DFT results

Calculations on Si(OH)3–OSi(OH)3 + H2O (aqueous Si–O cleavage, SiO2 cluster model) (2 additional explicit water molecules, pure water, associative mechanism) with LC-ωPBE-D3(BJ)/SMD//B3LYP-D4 (remark: this method missed its lab check; in ωB97M-V/SMD it lies below a neighboring minimum, so is no barrier from that side) yield a Gibbs energy of activation Δ‡G for TS1 measured from the isolated reactants (formation of the Si-O bond, 25 °C) of 59.6 kJ/mol and a Gibbs free energy change from the isolated reactants to the second transition state (hydrogen transfer) at 25 °C of 81.5 kJ/mol.
Calculations on the aqueous cleavage of the Si-Si bond of SiH2(OH)-SiH2BH3⁻ (a cluster model of boron-doped silicon) by HF (3 additional explicit H₂O, etchant at 1 mol L⁻¹, associative reaction path) with ωB97M-V/C-PCM//B3LYP-D4 (remark: this method missed its lab check; in ωB97M-V/SMD it lies below a neighboring minimum, so is no barrier from that side) yield a Gibbs activation energy ΔG‡ of TS1 measured from the separate reactants (2 H transfers with formation of the Si-F bond, 25 °C) of 72.3 kJ/mol.